Simulation summary

* Ni3Cr2Sb(PO4)6 (R3), 121Sb Mössbauer spectrum: DFT-r2SCAN isomer shift (IS) at the Sb site relative to InSb 9.16 mm/s, Sb Mössbauer quadrupole coupling constant e²qQ -0.14 mm/s, antimony electric field gradient (V_zz) 0.31 ×10²¹ V/m², electric field gradient asymmetry η at the antimony nucleus 0.00
* Ti3CSe (Cmcm): DFT-r2SCAN Ti–C nearest-neighbor distance 2.09 Å, Ti–Se nearest-neighbor distance 2.56 Å
* Zr5O2N5 (C2/m): DFT-r2SCAN Zr 4d PDOS at E_F (states/eV/Zr atom) 0.15, O 2p PDOS at E_F (states/eV/O atom) 0.011, N 2p PDOS at E_F (states/eV/N atom) 0.042
* CuAl2Se4 (I-42m): DFT-r2SCAN absorption cross section per unit volume of a small sphere in water from 400 to 700 nm 3.0 μm²/μm³, absorption cross section per unit volume of a small sphere in water from 700 to 1350 nm 17 μm²/μm³
* Y2NiSe (Cmcm): DFT-r2SCAN Ni–Ni nearest-neighbor distance 2.57 Å, Y–Ni nearest-neighbor distance 2.88 Å, Y–Se nearest-neighbor distance 2.88 Å
* Y3Ru2Sn7 (Cmmm): DFT-r2SCAN 450 nm reflectance 50 %, 550 nm reflectance 51 %, 633 nm reflectance 51 %, 650 nm reflectance 52 %
* Li6Cr2O7 (P-1): r2SCAN+U electron effective mass m* 12.00 m_e
* Ir2Zn3Sn2 (P6_3/mmc): DFT-r2SCAN 5p orbital population per Sn atom (occupied states) 2.8, barycentre of the filled part of the Sn 5p band referenced to the Fermi energy -3.63 eV
* Tl3Tm2ScTe6 (C2/m): r2SCAN+rVV10 volume per atom 32.5 Å³/atom
* HfMnGe (Pnma): DFT-r2SCAN Mn–Ge nearest-neighbor distance 2.51 Å, Hf–Ge nearest-neighbor distance 2.76 Å
* Ti4GaSb (P4/mcc): DFT-r2SCAN Ti 3d PDOS at E_F (states/eV/Ti atom) 0.73, Ga 4s PDOS at E_F (states/eV/Ga atom) 0.003, Ga 4p PDOS at E_F (states/eV/Ga atom) 0.12, Sb 5s PDOS at E_F (states/eV/Sb atom) 0.007, Sb 5p PDOS at E_F (states/eV/Sb atom) 0.068
* Ba3Rh4Zn4 (I-43m): DFT-r2SCAN N(E_F) 0.068 per eV per atom
* strontium tantalum oxynitride (SrTaO2N) (Ama2): DFT-r2SCAN electron effective mass m* 0.52 m_e
* Zr3Br4Cl2 (P3m1): r2SCAN+rVV10 average net Bader charge per Zr atom 1.38 e, average net Bader charge per Br atom -0.67 e, average net Bader charge per Cl atom -0.74 e
* FrSbO(OH)4 (P-1): DFT-r2SCAN francium electric field gradient (V_zz) 3.56 ×10²¹ V/m², electric field gradient asymmetry η at the francium nucleus 0.98, antimony electric field gradient (V_zz) 5.05 ×10²¹ V/m², electric field gradient asymmetry η at the antimony nucleus 0.89, abs(C_Q) for Sb 66.4 MHz, max. NQR freq. (Sb) 17.9 MHz
* C14H15N3O (P2_1): r2SCAN+rVV10 elastic constant C44 5.3 GPa, elastic constant C55 4.8 GPa, elastic constant C66 6.8 GPa, elastic constant C15 -1.2 GPa, elastic constant C25 -1.0 GPa, elastic constant C35 4.7 GPa